Task: estimate the GGA-PBEsol result for GeO8SnTi2 (Cmmm) (remark: without LO-TO splitting).
Answer: highest-frequency Γ mode without LO–TO splitting 779 cm^-1

Task: estimate the r²SCAN result for F6InSbV (P3).
Answer: ΔE_f -2.45 eV atom⁻¹

Q: What does HSE give for ZrGa2-type Al2Ti (-1% biaxial strain in the (100) plane)?
A: The wavenumber of the lowest-lying optical phonon at the Brillouin zone centre (negative if imaginary) is 222.9 cm^-1.

Q: What does GGA-PBEsol give for ClF2Li3 (P-3m1)?
A: The electron band mass is 0.76 m_0.

Task: estimate the HSE result for HgMgO2 (R-3m) (+2% uniaxial strain along [1-100]).
Answer: V/N 13.7 Å³/atom

Task: estimate the DFT-LDA result for Ag10InSn (C2/m) (+3% biaxial strain in the (001) plane, other dimensions held).
Answer: calculated E_gap 0.00 eV

Q: What does DFT-LDA give for Rh3YZr2 (P4/mmm)?
A: The V/N is 17.6 Å³/atom.

Task: estimate the r²SCAN result for BMgN2Na (I-4m2).
Answer: calculated direct band gap 3.155 eV